crystal; case; theory; remark; result
amorphous In-Ga-O with In:Ga = 1:1; "O atom (bonded to 2 In and 2 Ga; 3.39 Å from the defect) at an O vacancy holding one H (charge -1; as H on metal; the missing O was bonded to 1 In and 2 Ga; nearest metals In at 1.5 Å, Ga at 1.7 Å, Ga at 2.7 Å, Ga at 3.5 Å and In at 3.7 Å)"; HSE06 on r²SCAN geometries; "such values missed their lab check; a learned potential made the glass; metals trap two of the electrons, and in HSE06 such forms are almost never as stable as charge +1"; quadrupole coupling C_Q of ¹⁷O 3.50 MHz
amorphous InGaZnO4 of low density (5.53 g/cm³); O atom (bonded to 1 In, 1 Ga and 2 Zn at 1.88 to 2.26 Å), defect-free, quenched sample 4; r²SCAN with semicore states; "such values missed their lab check; a learned potential made the glass"; quadrupole coupling C_Q of ¹⁷O 3.19 MHz
amorphous In-Ga oxide (In:Ga = 2:1); O atom (bonded to 1 In and 2 Ga at 1.85 to 2.21 Å), defect-free, quenched sample 1; r²SCAN with semicore states; "such values missed their lab check; a learned potential made the glass"; quadrupole coupling C_Q of ¹⁷O 5.56 MHz
amorphous In-Ga oxide (In:Ga = 3:1); O atom (bonded to 2 In and 1 Ga at 1.78 to 2.14 Å), defect-free, quenched sample 3; r²SCAN with semicore states; "such values missed their lab check; a learned potential made the glass"; quadrupole coupling C_Q of ¹⁷O 4.58 MHz
amorphous indium gallium zinc oxide with an atomic ratio of In:Ga:Zn = 2:1:1; "O atom (bonded to 3 In and 1 Zn; 3.96 Å from the defect) at interstitial H (charge +1; as a hydroxyl; nearest metals Zn at 2.3 Å, Zn at 2.3 Å, In at 2.6 Å, Ga at 2.8 Å and In at 3.0 Å)"; r²SCAN; "such values missed their lab check; a learned potential made the glass"; "quadrupole coupling C_Q of ¹⁷O -2.94 MHz; field-gradient asymmetry η 0.48"
amorphous Ga-Zn-O with Ga:Zn = 1:5; O atom (bonded to 1 Ga and 3 Zn at 1.87 to 2.03 Å), quenched structure 1, no defects; HSE06 on r²SCAN geometries; "such values missed their lab check; a learned potential made the glass; the sign means little, as η is near 1"; quadrupole coupling C_Q of ¹⁷O 2.62 MHz
amorphous In-Ga-Zn oxide (In:Ga:Zn = 3:1:1); "O atom (bonded to 3 In; 3.22 Å from the defect) at an O vacancy holding one H (charge -1; as H on metal; the missing O was bonded to 2 In and 1 Ga; nearest metals Ga at 1.9 Å, In at 2.2 Å, In at 2.5 Å, In at 3.5 Å and In at 3.7 Å)"; LAK on r²SCAN geometries; "such values missed their lab check; a learned potential made the glass; it may ionize in a larger cell; metals trap two of the electrons, and in HSE06 such forms are almost never as stable as charge +1"; quadrupole coupling C_Q of ¹⁷O 3.91 MHz
amorphous In-Ga-Zn oxide (In:Ga:Zn = 1:3:6); "O atom (bonded to 4 Zn; 3.51 Å from the defect) at interstitial H (charge -1; as a hydroxyl; nearest metals Zn at 2.4 Å, Zn at 2.4 Å, In at 2.6 Å, Zn at 2.7 Å and Zn at 2.7 Å)"; HSE06 on r²SCAN geometries; "such values missed their lab check; a learned potential made the glass; metals trap two of the electrons, and in HSE06 such forms are almost never as stable as charge +1"; quadrupole coupling C_Q of ¹⁷O 1.68 MHz
amorphous indium gallium zinc oxide with an atomic ratio of In:Ga:Zn = 5:1:6; "O atom (bonded to 1 Ga and 3 Zn; 2.76 Å from the defect) at an O vacancy holding one H (charge -1; as H on metal; the missing O was bonded to 1 In, 1 Ga and 1 Zn; nearest metals Ga at 1.6 Å, In at 2.2 Å, Zn at 2.9 Å, In at 3.3 Å and In at 3.5 Å)"; LAK on r²SCAN geometries; "such values missed their lab check; a learned potential made the glass; it may ionize in a larger cell; metals trap two of the electrons, and in HSE06 such forms are almost never as stable as charge +1"; quadrupole coupling C_Q of ¹⁷O 3.52 MHz
amorphous In-Ga-Zn oxide (In:Ga:Zn = 3:2:1); "O atom (bonded to 3 In and 1 Ga; 2.96 Å from the defect) at an O vacancy (charge +2; the missing O was bonded to 3 In and 1 Ga; nearest metals In at 2.1 Å, In at 2.5 Å, In at 2.5 Å, Ga at 2.8 Å and Ga at 3.7 Å)"; LAK on r²SCAN geometries; "such values missed their lab check; a learned potential made the glass"; quadrupole coupling C_Q of ¹⁷O 2.44 MHz